clean α-Al2O3(0001), surface Al atom (bonded to 3 O and H; 0.2 Å above the adsorbate-free surface's top heavy atom) beside reacted SiHMe3 (split into C2H7Si (on Al and O) and CH3 (on Al)), adsorbate coverage of 0.73 per nm² by PBEsol ΔSCF on r²SCAN+rVV10 geometries (remark: its lab check passed, but had no case like this; other products may be lower) → core-level Al 2p3/2 binding-energy shift (relative to the substrate's own line) 0.12 eV